- MgPd14In (P4/mmm), neutral In-on-Pd antisite (site 1 of 5), 32-atom cell, from the pure elements: PET-OMat-S (machine-learned potential) formation energy -1.68 eV
- La<sub>2</sub>Pd<sub>4</sub>ZnAl<sub>3</sub> intermetallic (#21), neutral La vacancy, 30-atom cell, from the pure elements: PET-MAD-S 1.6 (machine-learned potential) (remark: doubtful) formation energy 3.90 eV
- BaPtGa (P213), neutral Ga vacancy, 24-atom cell, from the pure elements: DFT-HSE06 (remark: doubtful: it includes the strain energy of another functional's geometry) formation energy 1.93 eV
- TlO3Cl (R3m), neutral Tl vacancy, 35-atom cell, from the pure elements: DFT-r2SCAN formation energy 3.32 eV
- Ga<sub>2</sub>Al<sub>2</sub>AsSb<sub>3</sub> (#8), neutral Sb vacancy (site 3 of 6), 48-atom cell, from the pure elements: optPBE-vdW (remark: doubtful: it includes the strain energy of another functional's geometry) formation energy 2.03 eV
- yttrium indium aluminum nitride YInAl<sub>2</sub>N<sub>4</sub> (#82), neutral O interstitial, 40-atom cell, from the pure elements: mBEEF (remark: doubtful: it includes the strain energy of another functional's geometry) formation energy -0.32 eV
- BaCaZn2Sn2 (P-3m1), neutral Ba vacancy, 24-atom cell, from the pure elements: OFR2 (remark: doubtful: it includes the strain energy of another functional's geometry) formation energy 3.38 eV
- Ta<sub>2</sub>CuAl<sub>5</sub> intermetallic (#123), neutral Cu vacancy, 32-atom cell, from the pure elements: r²SCAN+SOC formation energy 1.61 eV
- calcium niobium nickel arsenide Ca<sub>2</sub>NbNi<sub>3</sub>As<sub>4</sub> (#115), neutral Ni vacancy (4-fold site), 30-atom cell, from the pure elements: optPBE-vdW (remark: doubtful: it includes the strain energy of another functional's geometry) formation energy 1.06 eV
- cesium lutetium silver chloride Cs<sub>2</sub>LuAgCl<sub>6</sub> (#225), neutral Ag vacancy, 40-atom cell, from the pure elements: PBEsol+D3 (remark: doubtful: it includes the strain energy of another functional's geometry) formation energy 1.17 eV
- ordered In<sub>0.375</sub>Ga<sub>0.625</sub>N (#6), neutral In vacancy (site 1 of 3), 32-atom cell, from the pure elements: PET-OMat-S (machine-learned potential) formation energy 5.48 eV
- SrCu<sub>12</sub> intermetallic (#12), neutral Cu vacancy (14-fold site), 26-atom cell, Cu-rich: DFT-PBEsol formation energy 0.92 eV